Crystal  Space group  Theory  B0 [GPa]
Ag2 Li1 P1 S4  I-42m  PET-OMat-S (machine-learned potential)  43